Calculated properties

r2SCAN + spin-orbit coupling predicts that CuKO (I4/mmm, tetragonal) (remark: The undoped crystal's own electrons and holes change the coefficient by 10 μV/K or more up to 10¹⁸ per cm³ at 900 K, and the second set's often at heavier doping and lower temperature too. Those values hang on the gap, and on giving electrons and holes the same relaxation time. r2SCAN usually makes a gap too narrow; The holes are so heavy that they may hop rather than move in bands, which the calculation assumes) has a undoped Seebeck coefficient with scattering by density of states (900 K) of -919 μV/K. r2SCAN + spin-orbit coupling gives Fe2VAl (Fm-3m) (remark: The undoped crystal's own electrons and holes change the coefficient by 10 μV/K or more up to 10¹⁹ per cm³ at 300 K, up to 10²⁰ at 600 K and up to 10²⁰ at 900 K, and the second set's often at heavier doping and lower temperature too. Those values, of which some even have their sign reversed, hang on the gap, and on giving electrons and holes the same relaxation time) a undoped Seebeck coefficient with scattering by density of states (300 K) of -201 μV/K, a undoped Seebeck coefficient with scattering by density of states (600 K) of -151 μV/K and a undoped Seebeck coefficient with scattering by density of states (900 K) of -124 μV/K.